Simulation summary

## Ge3Si3N8 (R3)
PBE results
remark: doubtful
hole effective mass (harmonic mean over directions): 1.473 m0

## cubic BaTiO<sub>3</sub>, ε_[110] = +0.5%, uniaxial
PBEsol results
remark: doubtful
hole effective mass (harmonic mean over directions): 1.131 m0

## Sr<sub>2</sub>HfSnO<sub>6</sub> (C2/m), at 4 GPa
PBEsol results
remark: doubtful
hole effective mass (harmonic mean over directions): 2.062 m0

## CsTlTiH<sub>6</sub> (P3m1)
r2SCAN results
hole effective mass (harmonic mean over directions): 2.373 m0

## ordered PbHf<sub>0.5</sub>Ti<sub>0.5</sub>O<sub>3</sub> (P4mm)
MS2 results
hole effective mass (harmonic mean over directions): 0.512 m0

## zinc-blende GaN (F-43m), +0.75% uniaxial strain along [001]
r2SCAN+D3(BJ) results
hole effective mass (harmonic mean over directions): 0.368 m0
ΔE vs. the undeformed cell: 0.343 meV/atom
σ (uniaxial, tension positive): 1.266 GPa
lab value: unstrained GaN (wurtzite, P63mc): hole mass = 0.8 m_e

## ordered In<sub>0.5</sub>Ga<sub>0.5</sub>S<sub>0.5</sub>Se<sub>0.5</sub> (P-6m2)
rVV10 results
hole effective mass (harmonic mean over directions): 0.119 m0
Voigt–Reuss–Hill shear modulus: 15.95 GPa
Young's modulus (Voigt–Reuss–Hill average): 40.82 GPa
single-crystal elastic constant C11: 77.24 GPa
single-crystal elastic constant C12: 23.99 GPa

## PbAl<sub>2</sub>HfO<sub>6</sub> (P4/mmm), at 4 GPa
r2SCAN results
hole effective mass (harmonic mean over directions): 0.467 m0

## ordered KBr<sub>0.75</sub>Cl<sub>0.25</sub> (Im-3m)
LDA results
hole effective mass (harmonic mean over directions): 0.991 m0

## Sr<sub>3</sub>Sn<sub>2</sub>O<sub>7</sub> (I4/mmm)
RPBE results
hole effective mass (harmonic mean over directions): 1.335 m0

## Ca2LaNbO6 (Fm-3m)
PBEsol results
remark: doubtful
hole effective mass (harmonic mean over directions): 0.739 m0

## H<sub>2</sub>SeO<sub>3</sub> (P1), at 2 GPa
GLLB-SC results
remark: doubtful
hole effective mass (harmonic mean over directions): 2.508 m0

## ordered W<sub>0.75</sub>Mo<sub>0.25</sub>Se<sub>2</sub> (Imm2), biaxially strained by -0.5% in the (001) plane
GFN1-xTB (tight binding) results
hole effective mass (harmonic mean over directions): 1.129 m0

## ordered ZnS<sub>0.5</sub>Se<sub>0.5</sub> (P3m1)
rVV10 results
hole effective mass (harmonic mean over directions): 0.342 m0

## PbCdSe<sub>2</sub> (R-3m), +3% biaxial strain parallel to (0001), zero out-of-plane strain
r2SCAN results
hole effective mass (harmonic mean over directions): 0.389 m0
ΔE vs. the undeformed cell: 18.25 meV/atom
direction-averaged in-plane stress σ<sub>ip</sub> (positive for tension): 3.505 GPa

## LiCdPO4 (Pnma), -2.25% uniaxial strain along [100]
PBEsol results
remark: doubtful
hole effective mass (harmonic mean over directions): 2.362 m0

## Pb<sub>2</sub>ZrSnO<sub>6</sub> (Fm-3m)
PBEsol results
remark: doubtful
hole effective mass (harmonic mean over directions): 0.770 m0

## SrI<sub>2</sub> (Fm-3m)
r2SCAN results
hole effective mass (harmonic mean over directions): 0.641 m0

## ScAlN2 (R-3m), +3% uniaxial strain along [11-20]
rSCAN results
hole effective mass (harmonic mean over directions): 0.472 m0
ΔE vs. the undeformed cell: 10.20 meV/atom
σ (uniaxial, tension positive): 11.01 GPa

## CdPbO<sub>2</sub> (P2<sub>1</sub>/m)
r2SCAN results
hole effective mass (harmonic mean over directions): 0.878 m0

## PbSi<sub>5</sub>N<sub>8</sub> (F-43m)
GLLB-SC results
remark: doubtful
hole effective mass (harmonic mean over directions): 1.038 m0

## Al2B2N3As (Pmm2), at 8 GPa
rev-vdW-DF2 results
remark: doubtful: the gap is so narrow that the bands may be inverted
hole effective mass (harmonic mean over directions): 0.182 m0

## HfSiO<sub>4</sub> (Fmmm), ε_[010] = -0.8%, uniaxial
PBEsol results
remark: doubtful
hole effective mass (harmonic mean over directions): 1.786 m0

## cubic KTaO<sub>3</sub>
rVV10 results
remark: doubtful
hole effective mass (harmonic mean over directions): 1.520 m0

## HfPtS<sub>4</sub> (P2/m)
PBE+D3(BJ) results
hole effective mass (harmonic mean over directions): 0.579 m0

## Cl6K5Rb (C2/m, No. 12)
LDA results
hole effective mass (harmonic mean over directions): 1.504 m0

## tetragonal WO3 (P4/ncc), +1.5% biaxial strain in the (100) plane
PBE results
remark: doubtful
hole effective mass (harmonic mean over directions): 1.617 m0

## SnGeSiS6 (Cc), at 1 GPa
PBE results
remark: doubtful
hole effective mass (harmonic mean over directions): 1.295 m0

## ordered Ge<sub>0.5</sub>Si<sub>0.5</sub>O<sub>2</sub> (C2), at 6 GPa
LDA results
remark: doubtful
hole effective mass (harmonic mean over directions): 2.626 m0

## GaAl<sub>5</sub>PSb<sub>4</sub>As (Pm), biaxially strained by -0.75% in the (100) plane
PBE results
hole effective mass (harmonic mean over directions): 0.164 m0
ΔE vs. the undeformed cell: 1.135 meV/atom
direction-averaged in-plane stress σ<sub>ip</sub> (positive for tension): -0.871 GPa

## SnPb<sub>2</sub>O<sub>6</sub> (C2/m)
mBJ results
remark: doubtful
hole effective mass (harmonic mean over directions): 2.422 m0

## Mg6CdZnO8 (C2/m), +1.5% uniaxial strain along [100]
vdW-DF results
hole effective mass (harmonic mean over directions): 1.112 m0
ΔE vs. the undeformed cell: 1.979 meV/atom
σ (uniaxial, tension positive): 3.898 GPa